First-principles data

interstitial H near the interface of Al2O3 on As-terminated In0.5Ga0.5As(001), 1.2 Å into the In0.5Ga0.5As from interface 2, the lower As-terminated (001) face of In0.5Ga0.5As against Al2O3, bonded to 1 As at charge +1, bonded to 1 As at charge -1; r2SCAN (remark: one site in one model; one charge is only metastable; includes a wider rearrangement of the stack; the same calculation in HSE06 missed its lab check); trap energy E_T − E_V for the +1/-1 transition, with respect to the In₀.₅Ga₀.₅As valence band: 0.40 eV; trap energy E_T − E_V for the 0/-1 transition, with respect to the In₀.₅Ga₀.₅As valence band: -1.05 eV
amorphous In-Zn oxide (In:Zn = 1:2), O atom (bonded to 1 In and 3 Zn; 3.19 Å from the defect) at interstitial H (charge -1; as a hydroxyl; nearest metals In at 2.6 Å, Zn at 2.7 Å, In at 2.8 Å, Zn at 2.8 Å and Zn at 2.9 Å); r2SCAN (remark: not checked against measurements; a learned potential made the glass; metals trap two of the electrons, and in HSE06 such forms are almost never as stable as charge +1; includes a lasting rearrangement of the glass; without the cell's charged background, about 0.2 eV higher per unit of positive charge; with the core hole its sign may differ); initial-state oxygen 1s core-electron binding energy minus its mean value in the film without defects: -0.18 eV; O 1s binding energy shift in the initial-state approximation, relative to the same atom without the defect: 0.00 eV
surface reaction Al(C₂H₅)F₂* → Al(C₂H₅)F* + F* on the Al-terminated γ-TiAl(110) surface; harmonic transition-state theory on r²SCAN+rVV10//rev-vdW-DF2 (remark: the same calculation in rev-vdW-DF2 missed its lab check on barriers; the slab's lower magnetic state isn't used); base-10 logarithm of the forward reaction rate constant in s⁻¹ at 200 °C: 5.6; base-10 logarithm of the forward reaction rate constant in s⁻¹ at 300 °C: 6.9; base-10 logarithm of the forward reaction rate constant in s⁻¹ at 400 °C: 7.8; log10 of the reverse rate constant in s⁻¹ at 300 °C, per site at unit coverages: 10.8; log10 of the reactive sticking coefficient at 300 °C: 0.0
an isolated pair of neutral S and Cs atoms, lowest electronic state found; scalar-relativistic r²SCAN; energy of the next electron configuration found above the lowest at 1.2 Å separation: 0.37 eV; energy of the next electron configuration found above the lowest at 1.3 Å separation: 0.32 eV; energy of the next electron configuration found above the lowest at 2.4 Å separation: 0.96 eV
monoclinic (P21/c) Hf0.5Zr0.5O2 with Mg on 3.12% of the cation sites and compensating vacancies on 1.56% of the O sites, clamped to the polar phase's (001) plane at -3% biaxial strain, in its own lowest orientation, one quasi-random Zr16Hf15MgO63 cell; r2SCAN (remark: not checked against measurements); mean static dielectric constant at fixed strain: 17.4; static relative permittivity perpendicular to the film plane, strain held fixed, long axis along the normal and twofold axis lying in the plane: 15.2; ⟨ε_∞⟩: 4.68; minimum principal static dielectric constant (clamped, constant strain): 14.8; ε_2^S (static, ε_1^S ≤ ε_2^S ≤ ε_3^S, principal values): 18.3; highest principal static k value at fixed strain: 19.3
polar orthorhombic (Pca21) ZrO₂ with Zn on 6.25% of the cation sites and compensating vacancies on 3.12% of the O sites, fully relaxed (zero stress), one Zr₃₀Zn₂O₆₂ SQS realization, single ferroelectric domain, Voigt axes 1 ∥ long lattice vector and 3 ∥ P counted from fluorite; HSE06 (remark: not checked against measurements); elastic stiffness C11: 305 GPa; elastic stiffness C22: 373 GPa; elastic stiffness C33: 384 GPa; elastic stiffness C23: 128 GPa; elastic stiffness C13: 91 GPa; elastic stiffness C12: 118 GPa
Al3V (I4/mmm), 0.2 at.% excess Al, D022 structure; r²SCAN + dilute-defect thermodynamics (remark: this method missed its lab check on diffusion in compounds); effective activation energy of Al vacancy diffusion along the c axis at 300 °C (formation + migration): 3.67 eV
a-SiO₂ with an OH site density of 4.1 sites/nm², reaction O-H* + Ru(tmm)(CO)3 → O-Ru(CO)3(tmm·H)* (Ru(tmm)(CO)3 = tricarbonyl(trimethylenemethane)ruthenium) at a full inhibitor layer of butylphosphonic acid (bound by BuPO3H2 + OH* → PC4H10O3* + H2O; 3.4 per nm²), less one molecule per cell,, lateral cell area: 1.45 nm²; HSE06-D3(BJ)//r²SCAN+rVV10 (remark: not checked against measurements; one patch of a glass that a learned potential made; the slab has a lower form); apparent barrier (transition state vs. separated reactants): 1.12 eV; E_TS − E_IS, with the adsorbed state as initial state (IS): 1.83 eV; transition-state energy difference between the inhibited and uninhibited surfaces (inhibited − uninhibited, each at its best site): 1.00 eV; reaction energy before product desorption, relative to the separated reactants: 0.17 eV
C2H6 adsorbed on Si-terminated ZrSi2(021) (axes c < a < b); RPBE//rev-vdW-DF2 (remark: the same calculation in rev-vdW-DF2 missed its lab check); ΔE_ads (negative for stable adsorption): 0.12 eV; E_f (vs. CH₄(g), H₂(g)): 0.94 eV
amorphous gallium zinc oxide with an atomic Ga:Zn ratio of 1:2, 11 O atoms (those within 4 Å of the defect) at an O vacancy holding one H (charge +1; as H on metal; the missing O was bonded to 1 Ga and 3 Zn; nearest metals Ga at 1.8 Å, Zn at 1.9 Å, Zn at 2.4 Å, Zn at 3.0 Å and Zn at 3.2 Å); r2SCAN (remark: not checked against measurements; a learned potential made the glass; without the cell's charged background, about 0.2 eV higher per unit of positive charge); site-averaged initial-state O 1s CLBE shift relative to the same sites without the defect: 0.01 eV
CaCd₂ (P6₃/mmc, no. 194), DFT-r2SCAN optimised crystal structure; PBEsol + Boltzmann transport with a constant mean free path (remark: the same calculation in r2SCAN missed its lab check); low-field Hall coefficient R_0 for H ∥ a at T = 295 K: 6.75 ×10⁻¹⁰ m³/C; ordinary weak-field Hall coefficient at 295 K with the field along the c axis (negative for electron-like carriers): 1.57 ×10⁻¹⁰ m³/C; ordinary R_H at 295 K (low-field limit, directional average, negative if electron-like): 5.02 ×10⁻¹⁰ m³/C
amorphous AlOF (a-AlOF), reaction Al* + 3 F* + 2 pyridine(g) → Al vacancy + AlF3(py)2(g) (py = pyridine) at a top Al atom (originally bonded to 4 F and 2 O), reconstructed surface, 1.39 nm² cell; ωB97M-V//r²SCAN+rVV10 (remark: not checked against measurements; one site of one small amorphous model); ΔE_rxn per atom removed (overall reaction): 2.62 eV
gas-phase reaction Zn(NEt2)2 → ZnH(NEt2) + EtN=CHMe; ωB97M(2)//PBE0-D3(BJ) (remark: not checked against measurements); single-step barrier height in enthalpy at 298 K: 179.3 kJ mol⁻¹
reaction Ti(CH3CH(CH3)O)(NH2)* → Ti(CH3CH(CH3)O)(NH)* + H* on N/Ti-terminated TiN(100); r²SCAN+rVV10//rev-vdW-DF2 (remark: this method puts whole depositions too far uphill); surface reaction energy ΔE, each adsorbate in its own cell: 0.61 eV
slab model of the monoclinic Hf₀.₅Zr₀.₅O₂ (111) surface (P21/c, free-standing, 10 cation layers), alternating Hf/Zr atomic layers, clean surfaces; r²SCAN+rVV10 (remark: not checked against measurements; the k-mesh can miss a band edge); ionisation potential referenced to the higher of the two faces' vacuum levels: 7.17 eV; IE (lower-E_vac face): 7.13 eV; electron affinity χ on the side with the higher vacuum level: 3.03 eV; lower-vacuum-level-side electron affinity: 2.98 eV; theoretical band gap (counting any surface states): 4.15 eV
CH₃NC(CH₃)(O)NCH₃* → CH₃NC(CH₃)O* + CH₃N* on Rh(111); harmonic transition-state theory on optB88-vdW//rev-vdW-DF2 (remark: the same calculation in rev-vdW-DF2 missed its lab check on barriers); base-10 logarithm of the forward reaction rate constant in s⁻¹ at 200 °C: 11.6; base-10 logarithm of the forward reaction rate constant in s⁻¹ at 300 °C: 12.0; base-10 logarithm of the forward reaction rate constant in s⁻¹ at 400 °C: 12.3; log10 of the reverse rate constant in s⁻¹ at 300 °C, per site at unit coverages: -5.8